Simulation summary

hexagonal Zr₅Pt₃Sn intermetallic in P6₃/mcm, No. 193
functional: PBE
atomic volume: 20.4 A^3/atom

PdF2-type cobaltous fluoride
functional: r2SCAN+U fit to orders
width of the magnon spectrum from mapping the energies of magnetic orders onto a spin model: 10 meV
Curie–Weiss temperature Θ_CW from exchange parameters fitted to magnetic orderings: -85 K
mean-field Néel temperature T_N from energy mapping: 29 K
measured: CoF2 (tetragonal, P42/mnm): Curie-Weiss temperature = -50 K